DFT results

Sr3CaSe4 [No. 65], temperature: 600 K / r2SCAN+rVV10 / median free path of the heat carriers: 18 nm / median speed of heat-carrying phonons: 2.2 km/s / κ-weighted median phonon relaxation time: 8.1 ps
SnGeS2 [No. 26], temperature: 300 K / r2SCAN+rVV10 / median free path of the heat carriers: 15 nm / median speed of heat-carrying phonons: 1.7 km/s / κ-weighted median phonon relaxation time: 8.5 ps
CsTbS2 [R-3m], at 300 K / r2SCAN+rVV10 / median free path of the heat carriers: 27 nm / median speed of heat-carrying phonons: 1.9 km/s / κ-weighted median phonon relaxation time: 13 ps
Ca2Pt3O8 [No. 166], temperature: 300 K / DFT (r2SCAN) / median free path of the heat carriers: 120 nm / median speed of heat-carrying phonons: 2.8 km/s / κ-weighted median phonon relaxation time: 38 ps